compound, symmetry, theory, remark, calculated electronic band gap [eV]
Cu2GaAlO2Se2, C2, hybrid DFT (HSE06), doubtful, 0.50